Computed values

MgHfRh2 [P4/mmm] | r2SCAN | elastic constant (C11) 253 GPa | elastic constant (C12) 143 GPa | elastic constant (C13) 86.1 GPa | elastic constant (C33) 248 GPa | elastic constant (C44) 67.9 GPa | elastic constant (C66) 86.1 GPa
C7H5Cl2FN2O3 [P-1] | r2SCAN+rVV10 | elastic constant (C44) 9.8 GPa | elastic constant (C55) 6.7 GPa | elastic constant (C66) 7.4 GPa | elastic constant (C14) -4.9 GPa | elastic constant (C15) 3.1 GPa | elastic constant (C16) -3.2 GPa
Y2HfNiCu2Al3 [Amm2] | r2SCAN | elastic constant (C44) 52.8 GPa | elastic constant (C55) 64.4 GPa | elastic constant (C66) 86.6 GPa
NaBeAsO4 [I-4] | r2SCAN | elastic constant (C16) -5.9 GPa
Ag4In3Sn2 [C2/m] | r2SCAN | elastic constant (C44) 12.1 GPa | elastic constant (C55) 20.1 GPa | elastic constant (C66) 7.2 GPa | elastic constant (C15) -1.1 GPa | elastic constant (C25) 14.3 GPa | elastic constant (C35) 8.9 GPa
MgZrZn6 [Amm2] | r2SCAN | elastic constant (C11) 184 GPa | elastic constant (C12) 64.9 GPa | elastic constant (C13) 42.1 GPa | elastic constant (C22) 141 GPa | elastic constant (C23) 58.9 GPa | elastic constant (C33) 156 GPa
Cu2HgGeSe2S2 [C2] | r2SCAN | elastic constant (C11) 103 GPa | elastic constant (C12) 58.8 GPa | elastic constant (C13) 44.9 GPa | elastic constant (C22) 92.6 GPa | elastic constant (C23) 59.1 GPa | elastic constant (C33) 103 GPa
Cu2Au6Al [Fmmm] | r2SCAN | elastic constant (C11) 182 GPa | elastic constant (C12) 138 GPa | elastic constant (C13) 127 GPa | elastic constant (C22) 154 GPa | elastic constant (C23) 144 GPa | elastic constant (C33) 185 GPa
Mg2InVO6 [R3] | r2SCAN | elastic constant (C11) 277 GPa | elastic constant (C12) 119 GPa | elastic constant (C13) 85.1 GPa | elastic constant (C33) 261 GPa | elastic constant (C44) 58.2 GPa | elastic constant (C14) 16.5 GPa
Ca3Pd7Zn2 [R-3m] | r2SCAN | elastic constant (C11) 165 GPa | elastic constant (C12) 78.4 GPa | elastic constant (C13) 71.0 GPa | elastic constant (C33) 188 GPa | elastic constant (C44) 34.1 GPa | elastic constant (C14) 10.1 GPa
La4N2S3 [C2/m] | r2SCAN+rVV10 | elastic constant (C46) -11.6 GPa
V3Mn4Al [Pmmm] | r2SCAN | elastic constant (C11) 187 GPa | elastic constant (C12) 55.8 GPa | elastic constant (C13) 57.6 GPa | elastic constant (C22) 224 GPa | elastic constant (C23) 12.9 GPa | elastic constant (C33) 227 GPa
VNi3 [Pmmn] | r2SCAN | elastic constant (C44) 90.3 GPa | elastic constant (C55) 80.3 GPa | elastic constant (C66) 49.0 GPa
SrAuZn2Sn [I4mm] | r2SCAN | elastic constant (C11) 115 GPa | elastic constant (C12) 21.0 GPa | elastic constant (C13) 52.3 GPa | elastic constant (C33) 101 GPa | elastic constant (C44) 21.0 GPa | elastic constant (C66) 17.3 GPa
BaMg2Ag4 [I4/mmm] | r2SCAN | elastic constant (C11) 90.5 GPa | elastic constant (C12) 45.2 GPa | elastic constant (C13) 27.8 GPa | elastic constant (C33) 89.9 GPa | elastic constant (C44) 18.6 GPa | elastic constant (C66) 14.8 GPa
Ca5Ga4 [C2/m] | r2SCAN | elastic constant (C46) 3.6 GPa
Cs2LiLuSb2 [Ibam] | r2SCAN+rVV10 | elastic constant (C11) 41.4 GPa | elastic constant (C12) 14.1 GPa | elastic constant (C13) 4.6 GPa | elastic constant (C22) 31.4 GPa | elastic constant (C23) 13.1 GPa | elastic constant (C33) 48.1 GPa
K2Mn(SO4)F3 [Pbcn] | r2SCAN+U (remark: elastically unstable) | elastic constant (C44) -7.6 GPa | elastic constant (C55) 12.6 GPa | elastic constant (C66) 11.8 GPa
Ti4C2AsTe [P-6m2] | r2SCAN | elastic constant (C11) 278 GPa | elastic constant (C12) 105 GPa | elastic constant (C13) 106 GPa | elastic constant (C33) 291 GPa | elastic constant (C44) 133 GPa
Ba3Pd2As2 [Immm] | r2SCAN+rVV10 | elastic constant (C11) 89.1 GPa | elastic constant (C12) 24.0 GPa | elastic constant (C13) 29.8 GPa | elastic constant (C22) 82.2 GPa | elastic constant (C23) 31.3 GPa | elastic constant (C33) 76.7 GPa
CrGeTe3 [R-3] | r2SCAN+rVV10 | elastic constant (C11) 99.4 GPa | elastic constant (C12) 23.8 GPa | elastic constant (C13) 12.4 GPa | elastic constant (C33) 28.9 GPa | elastic constant (C44) 9.5 GPa | elastic constant (C14) -0.1 GPa
(NH4)2In2B2P4O16(OH)2 [P-1] | r2SCAN | elastic constant (C11) 113 GPa | elastic constant (C12) 37.1 GPa | elastic constant (C13) 49.8 GPa | elastic constant (C22) 78.5 GPa | elastic constant (C23) 57.2 GPa | elastic constant (C33) 128 GPa
MgCoO(PO4) [P-1] | r2SCAN+U | elastic constant (C24) -12.3 GPa | elastic constant (C25) 6.5 GPa | elastic constant (C26) -6.4 GPa | elastic constant (C34) -24.1 GPa | elastic constant (C35) -25.4 GPa | elastic constant (C36) -14.2 GPa
SrGa4 [I4/mmm] | r2SCAN | elastic constant (C11) 96.2 GPa | elastic constant (C12) 44.1 GPa | elastic constant (C13) 29.6 GPa | elastic constant (C33) 128 GPa | elastic constant (C44) 26.3 GPa | elastic constant (C66) 40.7 GPa